Computed values

1. BaCa2Al2Ge2 in Immm, No. 71: r²SCAN L* value 70, CIE a* -2, b* value -2, C* (CIELAB color) 3